alpha-quartz GeO2 in P3121, Al on Ge's site next to Al on Ge's site, charge -1, spin 1/2, about C1 symmetry | PBEsol on HSE06 geometries | summed spin population Σρ(Al) -0.01 electrons | summed spin population Σρ(Ge) 0.00 electrons | summed spin population Σρ(O) 1.01 electrons
the reaction Cu(acac)2(g) → Cu(s) + 3/2 Hacac(g) + 1/2 CH2CO(g) + 1/2 C2H2(g) + 1/2 CO(g), Hacac: acetylacetone (enol), acac: acetylacetonate | RPBE//rev-vdW-DF2 (remark: this method missed its lab check, putting depositions too far uphill) | electronic energy of reaction 1.36 eV | Gibbs reaction energy at 200 °C, all gases at 1 bar each -0.38 eV | Gibbs reaction energy at 300 °C, all gases at 1 bar each -0.71 eV | Gibbs reaction energy at 400 °C, all gases at 1 bar each -1.03 eV
amorphous In-Ga oxide (In:Ga = 3:1), O atom (bonded to 3 In at 2.05 to 2.18 Å), defect-free, quenched sample 8 | r²SCAN (remark: such values missed their lab check; a learned potential made the glass) | electric quadrupole coupling constant C_Q of the O-17 nucleus 5.40 MHz | EFG tensor asymmetry 0.43
bare Mo(110), band of the C-H stretch of CH bonded to two C, Mo and Pt (mixed with the C-H stretch of CH bonded to two C and three Mo; one mode per cell) at the reacting site after the step Pt(MeCp)Me3 → Pt(MeCp)Me2* + Me*, 1.1 nm² cell | rev-vdW-DF2 (remark: such values missed their lab check in r2SCAN+rVV10; other bonds also changed, which the equation doesn't show; the product may have lower forms) | vibrational frequency in the harmonic approximation 2923 cm-1
gas-phase dissociative electron attachment e⁻ + HfF4(PMe3) → HfF3(PMe3)⁻ (as loosely held pieces) + F | ωB97M-V//ωB97X-D3(BJ) (remark: not checked against measurements) | thermochemical threshold Eth(0 K) 6.35 eV
HfO₂/SiO₂ dielectric stack on the (001) surface of Si₀.₇₅Ge₀.₂₅ constrained in plane to the Si lattice constant, Si atom (bonded to 3 Si at 2.36 to 2.39 Å and 1 Ge at 2.48 Å; 3.7 Å from the defect's centre; 7.4 Å into the Si0.75Ge0.25 from the Si0.75Ge0.25/SiO2 interface at the channel's upper face) at a Si vacancy (charge -1; spin moment 1 μB; 7.3 Å into the Si0.75Ge0.25 from the Si0.75Ge0.25/SiO2 interface at the channel's upper face) in a stack | PBEsol ΔSCF on HSE06 geometries (remark: atoms' shifts narrowly missed their lab check; one small model of the interface; the alloy is an ordered stand-in; the mean of any spin-split line; the frozen core made Si's shifts 12% too large in test molecules) | ΔBE(Si 2p) vs. the interior average of defect-free Si₀.₇₅Ge₀.₂₅ -0.34 eV
gaseous SbH2(NHMe), name: dihydrido(methylamido)antimony | binary-encounter-Bethe (BEB) theory on G0W0 levels//ωB97X-D3(BJ) (remark: not checked against measurements) | total electron ionization cross section at 10 eV 0.204 Å² | total electron ionization cross section at 12 eV 0.923 Å² | total electron ionization cross section at 15 eV 2.46 Å² | total electron ionization cross section at 20 eV 5.16 Å² | total electron ionization cross section at 30 eV 8.70 Å² | total electron ionization cross section at 50 eV 11.1 Å²
Bi_n cluster (n = 4) adsorbed on a 1T-phase SnS₂ monolayer, adsorption only, no surface reaction | r2SCAN+rVV10 (remark: this method missed its lab check) | energy of the heaped or upright form relative to the flat-lying form -1.49 eV
amorphous In-Ga-Zn oxide (In:Ga:Zn = 1:3:6), O atom (neighbours Zn at 1.92 Å (which has 4 O), Zn at 2.03 Å (5 O), Zn at 2.08 Å (4 O), In at 2.24 Å (6 O)), defect-free, quenched sample 5, 1 eV broadening, energy scale calibrated to ZnO's measured peak | LAK with a full core hole on r2SCAN geometries (remark: not checked against measurements; a learned potential made the glass) | absolute height of the 1st of 2 peaks in the oxygen K-edge absorption spectrum 0.94 Mb | O K-edge XAS peak cross-section (peak 2 of 2) 1.04 Mb
TS3, NH₃-assisted Si-Ge hydrolysis of Si(OH)₃-GeH₃ (SiGe cluster), aq., 3 further explicit waters, etchant at 1 mol/L, associative path; at this point: Si-Ge breaks | B3LYP-D4/C-PCM | Si–Ge distance to the leaving group 2.963 Å | magnitude of the unstable-mode frequency 145 cm-1
parallel two-layer stack with ZrS₂ (AbC) below and MgCl₂ (AbC) above, anion positions in capital letters, lowest plane first, strained to remove the lattice mismatch | HSE06 on r2SCAN+rVV10 geometries (remark: not checked against measurements) | calculated band gap 1.9 eV
gas-phase dissociative ionization e⁻ + BMe2(NC4H8) → BMe(NC4H8) + CH3⁺ + 2 e⁻, ligand: pyrrolidino | PBE0-D3(BJ)//ωB97X-D3(BJ) (remark: not checked against measurements) | thermochemical threshold Eth(0 K) 14.26 eV
amorphous-phase Ga₂O₃, O vacancy holding one H (charge 0; with one electron trapped on metals) | HSE06 on r2SCAN geometries (remark: not checked against measurements; a learned potential made the glass; such forms are almost never the stable ones; some sites may ionize in a larger cell) | SD of the complete ESR hyperfine pattern from In, Ga and H (33-site average) 123.9 mT | smallest overall electron spin resonance rms line width due to In, Ga and H hyperfine structure among 33 sites 41.4 mT | maximum standard deviation of the full EPR spectrum due to In, Ga and H hyperfine coupling among 33 sites 200.6 mT | 1σ variation in the total rms hyperfine broadening of the ESR spectrum by In, Ga and H nuclei over 33 sites 44.6 mT
gas-phase protolysis TaH3Cp2 + CH3C(O)OH → TaH2(CH3C(O)O)Cp2 + H2 | transition-state theory with Eckart tunneling on r2SCAN-D4//ωB97X-D3(BJ) (remark: the same calculation in ωB97M-V missed its lab check on rates; part of the path wasn't followed, so the barrier may be higher) | log₁₀[k∞(100 °C)/(cm³ molec⁻¹ s⁻¹)] -23.1 | log₁₀[k∞(200 °C)/(cm³ molec⁻¹ s⁻¹)] -21.4 | log₁₀[k∞(300 °C)/(cm³ molec⁻¹ s⁻¹)] -20.3 | log₁₀[k∞(400 °C)/(cm³ molec⁻¹ s⁻¹)] -19.4
low quartz (SiO₂), (C_Si–C_O) defect complex, most favourable atomic arrangement for each defect charge | DD-r2SCAN (remark: the supercell may bias an open shell's anisotropy; not checked against measurements) | gradient of formation energy against tensile biaxial strain, (001) plane, charge +1, p-type limit (EF at VBM) 189 meV/% | dE_f/dε for uniaxial stress ∥ [100] (ε > 0 in tension, q = +1, EF = E_VBM, min. over orientations) 43 meV/% | formation energy change per unit tensile strain under [100] uniaxial stress, highest value over orientations, q = +1, EF at the valence band maximum 147 meV/%
Si-Ge bond oxidation in an aqueous medium with H₂SO₅ as the oxidizing agent (SiGe represented by a SiH(GeH₃)₂-GeH₃ cluster), extra explicit H2O: 3, etchant: 1 M and preassociated, oxidation: single-step | LC-ωPBE-D3(BJ)/SMD//B3LYP-D4 (remark: this method missed its lab check; ωB97M-V's barriers for Ge and SiGe are far above those from measured etch rates) | largest free energy barrier at 25 °C measured from the reactants or any preceding minimum 159.2 kJ mol⁻¹ | per-bond log10 TST rate (rate in s⁻¹) for 1 M preassociated etchant at T = 25 °C -15.1
hafnon (HfSiO₄), Sc_Hf, charge +1, spin 1, about C1 symmetry, nucleus: Sc with 8 O at 2.05 to 2.77 Å, part of the defect, 2.29 Å from the atom with the most spin | HSE06 (remark: transition-metal guests' couplings missed their lab check; a lower, rearranged state exists) | smallest-magnitude principal value of the ⁴⁵Sc hyperfine tensor -7.13 MHz | intermediate-magnitude principal value of the ⁴⁵Sc hyperfine tensor -7.71 MHz | largest-magnitude principal value of the ⁴⁵Sc hyperfine tensor -8.58 MHz | core contribution to the ⁴⁵Sc Fermi contact term 0.50 MHz
cluster of 4 Mn atoms on a MoSe₂ monolayer, lowest-energy isomer identified, without surface reaction | rev-vdW-DF2 (remark: the same calculation in r2SCAN+rVV10 missed its lab check) | binding energy per atom relative to isolated adatoms (positive = bound) 0.92 eV | cohesive energy per atom of the adsorbed cluster, including its bonding to the surface, vs. free atoms (positive = bound) 1.65 eV
NiSi in Pnma, defect complex of As_Si with off-centre N_Ni, MnP-type structure, 96-site supercell, pair separation 4.15 Å, lattice-site separation 3.48 Å, no shared host neighbors, N coordinated by 3 Si and 1 Ni | PBEsol on rescaled r2SCAN geometries (remark: not checked against measurements; may include binding to the vacancy beside N; the interaction reaches far, so further shells and periodic images may matter) | E_bind (> 0 attractive, < 0 repulsive) -0.073 eV
bare β-Si3N4(0001), etch step *Si + *NH2 + HBr(g) → *Si-Br + NH3(g) (HBr turning NH2 into NH3; once the site has reacted with 2 HBr), 1.50 nm² cell | r2SCAN+rVV10 (remark: not checked against measurements; the surface is metastable, as it has a lower form) | pre-reaction adsorption energy (negative = favorable) -0.86 eV | final-state energy relative to the separated reactants (products still adsorbed) -2.17 eV
bare (001) surface of monoclinic HfO₂, surface Hf atom (bonded to 4 O, and to 2 O of the adsorbate; 0.8 Å below the adsorbate-free surface's top heavy atom) beside intact adsorbed Mo(CO)6, θ = 0.95 nm⁻² | r2SCAN ΔSCF on r2SCAN+rVV10 geometries (remark: its lab check passed, but had no case like this; the surface is metastable, as it has a lower form; a bond of the surface opens; less sure for a transition metal in a compound) | ΔBE_initial(Hf 4f7/2) vs. substrate peak 0.14 eV
bare Ru(0001), band of the rock of CH3 bonded to three Ru (2 modes per cell) at the reacting site after the step NMe2* → NMe* + CH3* (earlier: NMe2 is adsorbed alone), 1.0 nm² cell | r2SCAN+rVV10 (remark: such values missed their lab check in r2SCAN+rVV10; the product may have lower forms) | intensity-weighted mean harmonic frequency 467 cm-1 | vibrational wavenumber in the harmonic approximation with hydrogen exchanged for deuterium 350 cm-1
Al(111) (clean surface), surface Al atom (bonded to 9 Al, and to Mo of the adsorbate; 0.1 Å below the adsorbate-free surface's top heavy atom) beside intact adsorbed MoCl5, θ = 0.91 nm⁻² | RPBE ΔSCF on r2SCAN+rVV10 geometries (remark: its lab check passed, but had no case like this; may be in another magnetic state) | Al 2p3/2 binding energy (referenced to the Fermi level, calibrated to one measured line) 71.44 eV | ΔEB(Al 2p3/2) relative to the substrate line -1.20 eV
SiH2I adsorbed on Si-terminated IrSi(011) (axes b < a < c) precovered with 2.5 CH2CHCH2 per nm², cell cross-section 1.57 nm^2 | rev-vdW-DF2 (remark: this method missed its lab check on clean surfaces; an adsorbed state may be short-lived) | ΔE_ads relative to the clean surface (positive = weaker adsorption) 0.07 eV